Calculated properties

crystal, space group, case, theory, remark, result
hexagonal-diamond Ge, -, "point defect Bi_Ge, sublattice concentration 1/48", MS2, -, theoretical gap between filled and empty levels 0.000 eV
ordered WS0.5Se1.5, P3m1, "point defect V_W^{0} (site 1 of 4), 48-atom supercell", LDA, "doubtful: the moment doesn't fit the electron count, so bands are partly filled on this k-mesh", theoretical gap between filled and empty levels 0.000 eV
Sc3In3TiSe8, R-3m, -, HSE06, -, theoretical gap between filled and empty levels 0.123 eV
ordered In0.5Ga0.25Al0.25Sb, P-4m2, "point defect Ga_In^{0}, 32-atom supercell", WC, -, theoretical gap between filled and empty levels 0.000 eV
NaSr2RuO6, P2_1/c, -, HSE06, -, theoretical gap between filled and empty levels 1.049 eV; largest spin moment on one atom 0.559 μB
akimotoite (MgSiO3), R-3, "Cd substituting for Si, 1 in 8", LC-ωPBE, -, theoretical gap between filled and empty levels 6.488 eV; net spin moment of the cell 2 μB; largest spin moment on one atom 0.356 μB
In2Ga2Al3N7, R3m, "Si substituting for Al (site 2 of 3), 16.7% Si", HSE06, -, theoretical gap between filled and empty levels 0.000 eV
ordered Sn0.0625Ge0.9375, Amm2, -, BEEF-vdW, -, theoretical gap between filled and empty levels 0.054 eV
ordered In0.5Al0.5As0.5Sb0.5, R3m, -, r2SCAN+rVV10, -, theoretical gap between filled and empty levels 0.139 eV
Y8CGe3Te4, R-3m, "neutral Y interstitial, 32-atom cell", HSE06, "doubtful: the moment doesn't fit the electron count, so bands are partly filled on this k-mesh", theoretical gap between filled and empty levels 0.000 eV; net spin moment of the cell 1.25 μB; largest spin moment on one atom 0.164 μB
AlSBr, C2/m, "point defect Ge_Al, sublattice concentration 1/12", DD-r2SCANH, -, theoretical gap between filled and empty levels 2.062 eV; net spin moment of the cell 1 μB; largest spin moment on one atom 0.206 μB
Ga3NAs2, C222_1, "point defect Pb_Ga (next to 2 N), sublattice concentration 1/12", PBEsol+D3(BJ), -, theoretical gap between filled and empty levels 0.000 eV
YSc4Al3N8, R3m, -, LDA, -, theoretical gap between filled and empty levels 0.079 eV
scheelite-type YVO4, -, "point defect Cu_V, sublattice concentration 1/4", M06-2X, -, theoretical gap between filled and empty levels 2.763 eV; net spin moment of the cell 4 μB; largest spin moment on one atom 0.900 μB
ZnS, Cm, "point defect Ge_S (site 4 of 5), sublattice concentration 1/20", HSE06, -, theoretical gap between filled and empty levels 0.000 eV
RbNbS3, Cm, "point defect Bi_S (site 3 of 4), sublattice concentration 1/18", DD-r2SCANH, -, theoretical gap between filled and empty levels 1.314 eV; net spin moment of the cell 1 μB; largest spin moment on one atom 0.371 μB